DFT results

- Nb₄Rh₄BiSb₃ (P4̄3m): HSE06 hybrid DFT calculated energy band gap 0.00 eV
- Au₂TiSe₃ (Imm2): DFT (PBEsol) calculated energy band gap 0.16 eV